Computed values

| Formula | Symmetry | System | Method | Remark | Result |
|---|---|---|---|---|---|
| ordered In₀.₇₅Ga₀.₂₅P | Cm, monoclinic | +0.5% uniaxial strain parallel to [001] | r²SCAN | - | energy relative to the unstrained cell 0.172 meV/atom; uniaxial stress, positive in tension 0.505 GPa |
| Ga3AlN4 | P3m1 | - | WC | - | mean electron effective mass 0.21 electron masses |
| ordered InP₀.₅As₀.₅ | P4̄m2, tetragonal | - | r²SCAN | - | elastic Debye temperature 273.6 K |
| CuLi₃ | Pm3̄m, cubic | - | SevenNet-0 (machine-learned potential) | - | shear modulus (Hill average) 7.29 GPa; Young's modulus (Hill average) 20.21 GPa; elastic constant C11 35.94 GPa; elastic constant C12 26.62 GPa; elastic constant C44 9.83 GPa; Poisson's ratio (Hill average) 0.387 |
| B₂NP | Cmm2, orthorhombic | pressure: 6 GPa | GFN1-xTB (tight binding) | without LO-TO splitting | highest zone-center phonon frequency 1219 cm⁻¹ |
| Li₂GeVO₄ | Pmn2₁, orthorhombic | - | r²SCAN | - | largest spin moment on one atom 2.630 μB |
| Ga₃MnNd | Pnma, orthorhombic | - | PBE | - | formation energy -0.37 eV per atom |
| double perovskite Cs2AgAsCl6 | Fm-3m | - | PBEsol | - | calculated band gap 1.19 eV |